Simulation summary

ZnIn2Se2S2 (P1) was studied in r2SCAN+rVV10, where its upper limit of the phonon spectrum equals 339 cm⁻¹, its frequency of the uppermost LO branch as q → 0 equals 339 cm⁻¹, its mean vibrational frequency equals 171 cm⁻¹, its Debye characteristic temperature from the first moment of the phonon spectrum equals 328 K, its width of the largest phonon bandgap equals 34 cm⁻¹ and its vibrational energy at 0 K equals 31.8 meV/atom.
Within r2SCAN, Na6CoSe4 (P63mc) is found to have an upper limit of the phonon spectrum of 245 cm⁻¹, a frequency of the uppermost LO branch as q → 0 of 245 cm⁻¹, a mean vibrational frequency of 139 cm⁻¹, a Debye characteristic temperature from the first moment of the phonon spectrum of 267 K, a width of the largest phonon bandgap of 0 cm⁻¹ and a vibrational energy at 0 K of 25.8 meV/atom.
Within r2SCAN, TiAl3-type Pd3In (I4/mmm) is found to have an upper limit of the phonon spectrum of 203 cm⁻¹, a mean vibrational frequency of 129 cm⁻¹, a Debye characteristic temperature from the first moment of the phonon spectrum of 247 K, a width of the largest phonon bandgap of 0 cm⁻¹, a vibrational energy at 0 K of 24.0 meV/atom and a gravimetric heat capacity at constant volume (298 K) of 0.222 J/(g K).
NiRhTaO6 (P42nm) was studied in r2SCAN+U, where its upper limit of the phonon spectrum equals 819 cm⁻¹, its mean vibrational frequency equals 374 cm⁻¹, its Debye characteristic temperature from the first moment of the phonon spectrum equals 717 K, its width of the largest phonon bandgap equals 81 cm⁻¹, its vibrational energy at 0 K equals 69.5 meV/atom and its gravimetric heat capacity at constant volume (298 K) equals 0.384 J/(g K).
Within r2SCAN+rVV10, K6MnTe4 (P63mc) is found to have an upper limit of the phonon spectrum of 189 cm⁻¹, a frequency of the uppermost LO branch as q → 0 of 188 cm⁻¹, a mean vibrational frequency of 99 cm⁻¹, a Debye characteristic temperature from the first moment of the phonon spectrum of 189 K, a width of the largest phonon bandgap of 9 cm⁻¹ and a vibrational energy at 0 K of 18.4 meV/atom.
ordered Sr0.5Ca0.5Te (R-3m) was studied in r2SCAN+rVV10, where its upper limit of the phonon spectrum equals 217 cm⁻¹, its frequency of the uppermost LO branch as q → 0 equals 217 cm⁻¹, its mean vibrational frequency equals 112 cm⁻¹, its Debye characteristic temperature from the first moment of the phonon spectrum equals 215 K, its width of the largest phonon bandgap equals 0 cm⁻¹ and its vibrational energy at 0 K equals 20.8 meV/atom.
Within r2SCAN+rVV10, RbMgCl3 (P63/mmc) is found to have an upper limit of the phonon spectrum of 375 cm⁻¹, a mean vibrational frequency of 155 cm⁻¹, a Debye characteristic temperature from the first moment of the phonon spectrum of 297 K, a width of the largest phonon bandgap of 13 cm⁻¹, a vibrational energy at 0 K of 28.8 meV/atom and a gravimetric heat capacity at constant volume (298 K) of 0.543 J/(g K).
Within r2SCAN+rVV10, Na(H3PO4)(HSO4) (P21) is found to have an upper limit of the phonon spectrum of 3177 cm⁻¹, a frequency of the uppermost LO branch as q → 0 of 3177 cm⁻¹, a mean vibrational frequency of 790 cm⁻¹, a Debye characteristic temperature from the first moment of the phonon spectrum of 1516 K, a width of the largest phonon bandgap of 1435 cm⁻¹ and a vibrational energy at 0 K of 146.9 meV/atom.